First-principles data

the gas-phase reaction WCl5(OEt) → WCl5 + OEt by CCSD(T)//PBE0-D3(BJ) (remark: not checked against measurements; spin-orbit coupling is treated only roughly) -> bond strength as the dissociation enthalpy at T = 298 K 282.3 kJ/mol
diffusion of the Si vacancy along the coincidence interface of tetragonal MoSi2(110) with Ru(0001), heterointerface cell of 7:19 surface cells at 4.2°, Ru lattice strained to fit by 1.6% and 1.3% by r²SCAN (remark: this method missed its lab check; an idealized interface) -> migration barrier along [-111] 1.05 eV, activation energy for in-plane migration normal to [-111] 1.05 eV, lowest-direction migration energy relative to bulk 0.47 eV, migration barrier in the easiest direction minus the bulk's, plus the segregation energy -0.81 eV
bare W(110), reaction MoOCl4 → MoOCl3* + Cl* at a full inhibitor layer of 3-hexyne (bound by hexyne → C6H9* + ½ H2; 3.4 per nm²), 1.48 nm² cell, gas at 10 Pa by transition-state theory on optB88-vdW//r2SCAN+rVV10 (remark: not checked against measurements; each molecule is taken to wait as the bound ion; its electronic state is in doubt; the adsorbed precursor is ionized, so this holds only at about one per cell; with estimated vibrations) -> Arrhenius activation energy E_a with the adsorbed state as initial state, T = 400 °C 1.32 eV, log10 of the rate constant from the adsorbed state in s⁻¹ at 400 °C 1.9, base-10 logarithm of the per-site forward rate in s⁻¹ at 400 °C, assuming no reverse reaction 0.7
a-InGaZnO4, Ga atom (bonded to 4 O at 1.83 to 1.86 Å) (the lower in coupling of 2 such), pristine structure from quench run 8 by r2SCAN with semicore states (remark: such values missed their lab check; a learned potential made the glass) -> ⁷¹Ga quadrupole coupling C_Q (eQV_zz/h) 12.4 MHz
V_O+NH near the interface of amorphous HfO2 on amorphous In2O3, 2.4 Å into the a-In2O3 from interface 1 by HSE06 (remark: one site in one model; a metastable level; the glass itself may hold the carrier; the passivant doesn't stay bonded at the defect; includes a wider rearrangement of the stack; its depth differs with its charge; this method missed its lab check) -> (+2/+1) charge transition level above the VBM of amorphous In2O3 1.94 eV
HF + Si(NH2)2(SiH3)(NHSiH3) → SiH3(NH2) + SiF(NH2)2(SiH3) (in water), pure water as a continuum only, non-dissociated solutes at 1 mol/L by ωB97M-V/SMD//B3LYP-D4 (remark: checked against only a few measurements; the continuum hydrates HF too weakly) -> ΔG at 25 °C -82.6 kJ/mol, change in electronic energy on reaction -75.5 kJ/mol
Co-doped tetragonal (P42/nmc) ZrO2 with Co on 6.25% of cation sites and compensating vacancies on 3.12% of O sites, zero stress, one Zr30Co2O62 special quasirandom structure (SQS) by HSE06 on r2SCAN+rVV10 geometries (remark: not checked against measurements) -> HOMO energy relative to the polar Pca2_1 phase, anion-aligned 0.11 eV, conduction band edge relative to that of the polar Pca21 phase, with levels aligned at the anions 0.52 eV
[VO2(C4H4O6)(H2O)]⁻(aq), trigonal bipyramidal, singlet, ligand bound by 1 alcohol O and 1 carboxyl O, protonated at alcohol O and carboxyl O; ligand, in any protonation state: L-tartrate by B3LYP-D4/C-PCM with 12 explicit outer waters -> mean bond length from V to the ligand's alcohol O 1.885 Å, mean vanadium–carboxyl oxygen bond length 2.009 angstrom, average V–O(oxo) bond length 1.635 angstrom, average V–O_w bond distance 2.032 angstrom, total number of HBs donated to the outer solvating waters 4, number of H-bonds accepted from outer-shell waters 8
decomposition of adsorbed SiI2OC(CH3)(CHC(CH3)(O)) to adsorbed SiIOC(CH3)(CHC(CH3)(O)) and an adsorbed iodine atom on the silicon-terminated (011) surface of IrSi (indexed with b < a < c) by harmonic transition-state theory on RPBE//rev-vdW-DF2 -> log10 of the forward rate coefficient in s⁻¹ at 200 °C 13.0, log10 of the forward rate coefficient in s⁻¹ at 300 °C 13.1, log10 of the forward rate coefficient in s⁻¹ at 400 °C 13.1, common logarithm of the rate constant of the back reaction in s⁻¹ per site, at 300 °C and unit coverages 4.1
O-covered Ir(111) (0.25 ML, fcc sites, 2×2), S atom (bonded to C, and to Ir of the surface) of intact adsorbed COS, adsorbate coverage of 0.98 per nm² by PBEsol ΔSCF on r2SCAN+rVV10 geometries (remark: not checked against measurements; at best metastable, as a reacted form is lower) -> S 2p3/2 CLS vs. C-bonded S in gas-phase COS (WF of the adsorbate-free surface added) -3.59 eV
gaseous PCl5, name: phosphorus pentachloride by CCSD(T)//ωB97X-D3(BJ) -> vertical ionization energy 10.95 eV
monoclinic ScAl7N8 (#8), nickel atom occupying a scandium lattice site (NiSc), alloy with ordered site occupancies by r2SCAN with HSE06 band edges (remark: the carriers may be the host's own; a charge may not be stable; this method missed its lab check) -> highest thermodynamically stable charge state 2 e